{"formula": "gas-phase reaction ZrCp2(NEt2)2 → ZrCp2(NEt2) + NEt2", "xc": "PBE0-D3(BJ)", "remark": "not checked against measurements", "bond dissociation enthalpy at 298 K [kJ/mol]": 262.0, "reaction entropy at 298 K and 1 bar [J/(mol K)]": 217}
{"formula": "amorphous WO3 surface bearing 4.1 OH groups per square nanometer, a model of the native oxide on W metal", "case": "reaction O-H* + HfCp(NMe2)3 → O-Hf(C5H5)(NMe2)2* + HNMe2 (HfCp(NMe2)3 = (cyclopentadienyl)tris(dimethylamido)hafnium), 1.46 nm² supercell, gas pressure 10 Pa", "xc": "transition-state theory on rev-vdW-DF2//r2SCAN+rVV10", "remark": "not checked against measurements; an upper limit; one patch of a glass that a learned potential made", "Arrhenius activation energy of desorption of the gaseous product (250 °C) [eV]": 0.64, "log10 of the rate constant of desorption of the gaseous product in s⁻¹ (250 °C)": 12.3}
{"formula": "4H-silicon carbide", "case": "Fe-for-Si substitution (Fe_{Si}), 4H polytype, charge state 0, S = 2, hexagonal Si site, approximately Cs symmetry", "xc": "HSE", "net spin on all the C atoms [electrons]": 0.12, "net spin on all the Fe atoms [electrons]": 3.65, "net spin on all the Si atoms [electrons]": 0.23}
{"formula": "OH-terminated amorphous HfO2 (6.7 OH nm⁻²)", "case": "reaction [C5H7O2]* + Hf(OtBu)4 → OtBu* + [C5H7O2]Hf(OtBu)3* (Hf(OtBu)4 = tetrakis(tert-butoxo)hafnium) at a full inhibitor layer of acetylacetone (enol) (bound by Hacac + OH* → C5H7O2* + H2O; 3.3 per nm²), supercell area of 1.19 nm²", "xc": "optB88-vdW//r2SCAN+rVV10", "remark": "not checked against measurements; a higher saddle may lie on the way; an unconfirmed saddle; crowded by its periodic images; one patch of a glass that a learned potential made", "activation barrier (from the adsorbed state) [eV]": 3.56}
{"formula": "amorphous InGaZnO4 (cooled at 270 K/ps)", "case": "O atom (bonded to 2 In and 1 Ga; 2.35 Å from the defect) at an O vacancy (charge 0; the missing O was bonded to 1 In, 1 Ga and 2 Zn; nearest metals In at 1.6 Å, Zn at 1.8 Å, Ga at 2.3 Å, Zn at 2.8 Å and Ga at 3.4 Å)", "xc": "LAK on r2SCAN geometries", "remark": "such values missed their lab check; a learned potential made the glass", "quadrupole coupling C_Q of ¹⁷O [MHz]": 6.17}
{"formula": "amorphous Si3N4 with 4.3 NH2 and 4.3 NH per nm²", "case": "reaction N-H* + BCl3 → N-BCl2* + HCl, 1.16 nm² cell, gas at 10 Pa", "xc": "transition-state theory on ωB97M-V//r2SCAN+rVV10", "remark": "not checked against measurements; its edge-sharing tetrahedra may be unusually reactive; one patch of a glass that a learned potential made; the adsorbed by-product has given its proton to another atom; the slab has a lower form", "Arrhenius activation energy of desorption of the gaseous product (250 °C) [eV]": 0.65, "log10 of the rate constant of desorption of the gaseous product in s⁻¹ (250 °C)": 10.0}
{"formula": "ClF3 on OH/H-terminated Si(100)-(2×1), one of each per dimer, with the OH groups all on one side of the dimer row", "case": "coverage 0.85 per nm², reacted: split into Cl (on Si) and 3 × F (on Si), 3 Cl-F bonds opened", "xc": "RPBE-D3//r2SCAN+rVV10", "remark": "not checked against measurements; other products may be lower", "reactive adsorption energy from the gas (negative if exothermic) [eV]": -10.15}
{"formula": "GeAsSe", "sg": "Pnna", "case": "Fe interstitial defect (Fe_{i})", "xc": "DD-RSH-CAM", "remark": "the guest may have taken a host atom's site; this charge state isn't settled", "distance from the Fe atom to its nearest neighbour, Ge (charge -2) [Å]": 2.52}